DFT results

Al0.67Sc0.33N in the layered hexagonal phase constrained to stay flat, with P replacing 2.08% of the anions (no applied stress, one SQS realization with cell contents Al32Sc16PN47) was studied in PBEsol (remark: not checked against measurements), where its cell length a equals 3.443 angstrom and its lattice constant c equals 4.321 angstrom.
Within r²SCAN+rVV10//rev-vdW-DF2, solid Cu2(C14H25N2O)2 (C14H25N2O has SMILES COC(=NC1CCCCC1)[N-]C1CCCCC1) (molecular crystal, space group P21/c, Z = 2 in the primitive cell) (remark: the same calculation in rev-vdW-DF2 missed its lab check on differences between like compounds; melting and decomposition are ignored; a very soft mode may overstate the entropy and pressure) is found to have a base-10 logarithm of the vapor pressure in Pa at 225 °C of -0.7 and a base-10 logarithm of the vapor pressure in Pa at 275 °C of 1.3.
The etch step *Al + *OH + HF(g) + NH3(g) → *Al-F + H2O(g) + NH3(g) (HF turning OH into H2O, with NH3 as the proton's relay) on alpha-Al2O3(1-102) bearing 4.1 terminal OH/nm² and 4.1 bridging OH/nm² (A_cell = 1.22 nm²) was studied in r²SCAN+rVV10, where its equilibrium length of the product's new Al-F bond equals 1.71 angstrom.
A pair made of a substitutional F impurity at the O site and a substitutional Ti impurity at the Hf site (FO–TiHf) in hafnon (HfSiO4) (q = -1, point group Cs) was studied in HSE06 at r²SCAN's lattice, where its F–Si bond length at the defect equals 1.639 angstrom.
A C atom (in C8H24N4Ta; bonded to 3 H and N; one of 8 alike) of the adsorbed product of the step Ta(NMe2)5 → Ta(NMe2)4* + NMe2* on adsorbate-free W(110) (θ = 0.88 nm⁻²) was studied in r²SCAN on r²SCAN+rVV10 geometries (remark: the product may have lower forms), where its C Bader charge (ground state) equals 0.28 e, its Q_Bader of C (final state, incl. core-hole charge) equals -0.81 e, its increase in the adsorbate's Bader electron population with the core hole (an overestimate of the charge transfer) equals 0.69 and its highest minus lowest initial-state C 1s core-level shift (CLS) among like atoms equals 0.33 eV.
Cu in place of one Ru atom 0.3 Å below the Ru(10-11) surface was studied in BEEF-vdW on rescaled rev-vdW-DF2 geometries (remark: the same calculation in rev-vdW-DF2 missed its lab check on pure metals), where its substitution energy of Cu for Ru relative to bulk Cu and bulk Ru equals -0.03 eV and its E_segr from a like site at 4.4 Å depth to this site (negative if exothermic) equals -0.88 eV.
InSb (F-43m) with Be on 6.25% of the In sites (9.0×10²⁰ cm⁻³) (periodic array of neutral dopants, at the undoped r2SCAN+rVV10 lattice, no spin-orbit coupling) was studied in TASK on r²SCAN geometries (remark: not checked against measurements), where its distance of the Fermi level below the top of the valence band when as many holes are added to the undoped host's rigid bands equals 0.324 eV and its density of states at the Fermi energy for a rigid-band model of the pristine host with equal hole density equals 4.6e+21 per eV per cm³.
An O atom (bonded to 2 In and 2 Zn; to 2 In and 1 Zn without the defect; 3.11 Å from the defect) at an O vacancy (charge +2; the missing O was bonded to 1 Ga and 2 Zn; nearest metals Ga at 2.2 Å, Zn at 2.4 Å, Zn at 2.6 Å, Ga at 3.2 Å and Ga at 3.5 Å) in amorphous In-Ga-Zn oxide (In:Ga:Zn = 1:4:1) was studied in LAK on r²SCAN geometries (remark: such values missed their lab check; a learned potential made the glass; includes a lasting rearrangement of the glass), where its C_Q(¹⁷O) equals 3.70 MHz.
Within DD-PBE0, F on O's site in amorphous Ga2O3 (at an O site originally bonded to Ga at 1.82 Å, Ga at 1.87 Å, Ga at 2.16 Å) (remark: a learned potential made the glass; not checked against measurements; one site in one model) is found to have a Fermi level, counted upwards from the conduction band minimum, at which the ion takes two electrons and parts into a neutral O vacancy and a distant ion (charge +1) of -0.60 eV.
bixbyite Y2O3(111), initially bare, in which S has replaced 4.6 O nm⁻² (1.94 nm² slab cell) was studied in RPBE//r²SCAN+rVV10 (remark: a rebuilt layer, which a real surface needn't reach), where its vacuum level shift relative to the unmodified surface, referenced to the electrostatic potential deep in the slab equals 1.86 eV.
A Si atom (bonded to 3 N at 1.71 to 1.75 Å; 1.8 Å from the defect's centre; 1.6 Å into the amorphous Si3N4 from the interface at the metal face (0001) of Al0.25Ga0.75N) at an N vacancy (charge +1; 1.2 Å into the amorphous Si3N4 from the interface at the metal face (0001) of Al0.25Ga0.75N) in a stack of Al0.25Ga0.75N with Si3N4 films on its polar faces was studied in PBEsol ΔSCF on HSE06 geometries (remark: atoms' shifts narrowly missed their lab check; one small model of the interface; the frozen core made Si's shifts 12% too large in test molecules), where its silicon 2p binding energy minus its average over the interior of the amorphous Si3N4 lacking the defect equals -0.04 eV, its initial-state component of the Si 2p binding-energy shift, referenced to the average peak position inside the pristine a-Si3N4 equals 0.54 eV and its final-state shift ΔEFS(Si 2p) vs. the mean line inside a-Si3N4 without the defect equals -0.58 eV.
Within r²SCAN+rVV10, the non-polar Pbcn phase of HfO2 with 12.5% of the cations replaced by Al and 3.12% of the O sites vacant for charge compensation (εxx = εyy = 0% referred to the polar phase's (001) plane, this phase's own lowest-energy orientation, one SQS realization, Hf28Al4O62) (remark: not checked against measurements; a more distorted form of the stress-free polar phase is lower) is found to have a total energy relative to the ferroelectric orthorhombic (Pca2_1) film of 35.3 meV per formula unit.
polar orthorhombic (Pca21) HfO2 with Nd on 6.25% of the cation sites and compensating vacancies on 1.56% of the O sites (clamped to the polar phase's (001) plane at -2% biaxial strain, in its own lowest orientation, one quasi-random Hf30Nd2O63 cell) was studied in HSE06 on r²SCAN+rVV10 geometries (remark: not checked against measurements; 4f levels left out), where its E_HOMO − E_HOMO(polar Pca2_1 film), anion-aligned equals -0.08 eV and its CBM relative to the polar Pca21 film's CBM, anion-aligned equals -0.04 eV.
Within HISS + transition-state theory with a kT/h prefactor, near-interface Si dangling bond (back bonds: 2 Si, 1 O) in SiO2 on Si(001) (1.2 Å into the Si from interface 1, total charge +1, reaction: Si-H + H in a bond of the channel → bare Si + H2) (remark: one path at one site in one model; the same calculation in HSE06 missed its lab check) is found to have a base-10 logarithm of the reverse rate constant (s⁻¹) including zero-point energy at 125 °C of 2.3 and a base-10 logarithm of the reverse rate constant (s⁻¹) including zero-point energy at 400 °C of 6.9.
Within ωB97X-D3(BJ), the gas-phase protolysis Hf(CH3O)2Cl2 + CH3OH → Hf(CH3O)3Cl + HCl is found to have an internuclear separation of the reacting Hf–Cl bond in the first reactant of 2.36 angstrom, a Mayer bond order of the reacting Hf-Cl bond in the first reactant of 1.03, a Hirshfeld charge q_Hf in reactant 1 of 0.77 e, a length of the reacting H–O bond in the second reactant of 0.96 angstrom and a Mayer bond order of the second reactant's reacting hydrogen–oxygen bond of 0.98.
AlH(CH3)Cl* on Al/Ru-terminated RuAl(110) was studied in detailed balance with unit sticking on r²SCAN+rVV10//rev-vdW-DF2 (remark: the same calculation in rev-vdW-DF2 missed its lab check on binding energies; the slab's lower magnetic state isn't used), where its lg(k_des/s⁻¹) at T = 200 °C equals -17.1, its lg(k_des/s⁻¹) at T = 300 °C equals -11.1 and its lg(k_des/s⁻¹) at T = 400 °C equals -7.0.